DFT results

DFT-PBEsol gives Ta2O5 (space group Pmmn) (-0.5% biaxial strain in the (100) plane) a maximum distance from O to its first-shell neighbors of 2.186 Å and a perpendicular strain ε⊥ along the (100) normal of 0.365 %. DFT-PBE gives orthorhombic titanium ruthenium oxide (TiRuO4) (space group Cmmm) (under biaxial strain of +3% in the (100) plane) a maximum distance from O to its first-shell neighbors of 2.093 Å and a perpendicular strain ε⊥ along the (100) normal of -0.985 %. DFT (r2SCAN) predicts that SrCaTi2O6 (space group Cmmm) has a maximum distance from O to its first-shell neighbors of 1.964 Å. DFT (r2SCAN) gives monoclinic barium bismuthate (space group C2/m) (under biaxial strain of -2.4% in the (010) plane) a maximum distance from O to its first-shell neighbors of 2.291 Å and a perpendicular strain ε⊥ along the (010) normal of 1.986 %. DFT-PBE predicts that monoclinic O5SbTa (space group P2/m) (under biaxial strain of +0.8% in the (001) plane) has a maximum distance from O to its first-shell neighbors of 2.217 Å and a perpendicular strain ε⊥ along the (001) normal of -0.694 %. DFT-PBE gives orthorhombic GeMnO4 (space group Cmmm) a maximum distance from O to its first-shell neighbors of 1.953 Å. DFT-PBE predicts that monoclinic SiO2 (silica) (space group C2) (under biaxial strain of -2% in the (001) plane) has a maximum distance from O to its first-shell neighbors of 1.647 Å and a perpendicular strain ε⊥ along the (001) normal of 1.489 %. DFT-PBEsol predicts that CdSnO3 (space group C2/m) (-1.2% biaxial strain in the (001) plane) has a maximum distance from O to its first-shell neighbors of 2.217 Å and a perpendicular strain ε⊥ along the (001) normal of 1.746 %. DFT-PBE gives orthorhombic barium zirconium titanium oxide (Ba3ZrTi2O9) (space group Cmmm) (+0.8% strain applied along the [100] axis) a maximum distance from O to its first-shell neighbors of 2.133 Å and a mean strain normal to the load axis of -0.180 %. DFT-PBE predicts that monoclinic Li2TiO3 (lithium metatitanate) (space group C2/c) (under biaxial strain of -1.6% in the (001) plane) has a maximum distance from O to its first-shell neighbors of 2.272 Å and a perpendicular strain ε⊥ along the (001) normal of 0.626 %. DFT-PBE gives monoclinic hafnium tin oxide (HfSn3O8) (space group Pm) (+0.8% strain applied along the [100] axis) a maximum distance from O to its first-shell neighbors of 2.156 Å and a mean strain normal to the load axis of -0.040 %. DFT-PBE gives monoclinic V6O13 (hexavanadium tridecaoxide) (space group C2/m) (under biaxial strain of -1% in the (001) plane) a maximum distance from O to its first-shell neighbors of 2.078 Å and a perpendicular strain ε⊥ along the (001) normal of 1.115 %. DFT (r2SCAN) predicts that triclinic copper manganese oxide (CuMnO2) (space group P-1) (pressurized to 4.5 GPa) has a maximum distance from O to its first-shell neighbors of 1.929 Å and a ΔV/V of -3.569 %. DFT (LDA) gives monoclinic Ge4N4OS (space group Cm) (-2% strain applied along the [010] axis) a maximum distance from O to its first-shell neighbors of 1.751 Å and a mean strain normal to the load axis of 0.395 %. DFT (r2SCAN) gives monoclinic TiSiO4 (titanium orthosilicate) (space group P2) (-1.2% strain applied along the [010] axis) a maximum distance from O to its first-shell neighbors of 1.816 Å and a mean strain normal to the load axis of 0.068 %. DFT-PBE predicts that monoclinic copper gallium aluminum oxide (Cu2GaAlO4) (space group P2/m) (pressurized to 10 GPa) has a maximum distance from O to its first-shell neighbors of 1.986 Å and a ΔV/V of -5.704 %. DFT-PBE gives monoclinic strontium zirconium ruthenium oxide (Sr2ZrRuO6) (space group C2/m) (+2% strain applied along the [100] axis) a maximum distance from O to its first-shell neighbors of 2.105 Å and a mean strain normal to the load axis of -0.589 %. rVV10 gives orthorhombic SnSO4 (stannous sulfate) (space group Pnma) (pressurized to 6 GPa) a maximum distance from O to its first-shell neighbors of 1.509 Å and a ΔV/V of -10.66 %. DFT-PBE predicts that monoclinic niobium tungsten vanadium oxide (NbWV2O8) (space group P2/m) (+1.5% strain applied along the [100] axis) has a maximum distance from O to its first-shell neighbors of 2.032 Å and a mean strain normal to the load axis of -0.584 %. DFT-PBEsol predicts that Mg2GaAl3O8 (space group Cm) (+1.2% uniaxial strain along [010]) has a maximum distance from O to its first-shell neighbors of 2.042 Å and a mean strain normal to the load axis of -0.438 %. DFT-PBE gives monoclinic lanthanum nickel tin oxide (La2NiSnO6) (space group P21/c) (under biaxial strain of +1% in the (001) plane) a maximum distance from O to its first-shell neighbors of 2.152 Å and a perpendicular strain ε⊥ along the (001) normal of -0.969 %. DFT-PBEsol predicts that orthorhombic hafnium zirconium niobium oxide (Hf2ZrNbO8) (space group Pmm2) has a maximum distance from O to its first-shell neighbors of 2.603 Å. DFT-PBEsol predicts that monoclinic ordered Si0.25Ge0.75O2 (space group C2) (+3% strain applied along the [100] axis) has a maximum distance from O to its first-shell neighbors of 1.758 Å and a mean strain normal to the load axis of -0.483 %. DFT-PBEsol gives orthorhombic ordered Ge0.5Si0.5O2 (space group Cmmm) (under biaxial strain of +3% in the (001) plane) a maximum distance from O to its first-shell neighbors of 2.004 Å and a perpendicular strain ε⊥ along the (001) normal of -1.540 %. DFT-PBEsol gives TiO2 (space group Pnma) (+4.5% biaxial strain in the (010) plane) a maximum distance from O to its first-shell neighbors of 2.091 Å and a perpendicular strain ε⊥ along the (010) normal of -3.489 %. DFT (r2SCAN) predicts that orthorhombic tantalum niobium oxide (TaNbO5) (space group Pmc21) (under biaxial strain of +1.5% in the (010) plane) has a maximum distance from O to its first-shell neighbors of 1.931 Å. DFT-PBEsol gives orthorhombic ordered Zr0.25Hf0.75O2 (space group C222) (under biaxial strain of -1% in the (010) plane) a maximum distance from O to its first-shell neighbors of 2.152 Å and a perpendicular strain ε⊥ along the (010) normal of 1.332 %. DFT-PBEsol predicts that BaPbZr2O6 (space group Pmm2) has a maximum distance from O to its first-shell neighbors of 2.196 Å. DFT-PBE gives orthorhombic calcium zinc oxide (Ca2Zn3O5) (space group Immm) (pressurized to 8 GPa) a maximum distance from O to its first-shell neighbors of 2.067 Å and a ΔV/V of -6.354 %. DFT-PBE gives monoclinic ordered In0.5Al1.5O3 (space group Cm) (under biaxial strain of +1% in the (001) plane) a maximum distance from O to its first-shell neighbors of 2.209 Å and a perpendicular strain ε⊥ along the (001) normal of -0.519 %. PBE+D3(BJ) gives MgSn3O4 (space group Cm) a maximum distance from O to its first-shell neighbors of 2.748 Å. DFT-PBEsol gives GeSi3O8 (space group C2/m) (at 2 GPa) a maximum distance from O to its first-shell neighbors of 1.891 Å and a ΔV/V of -0.715 %.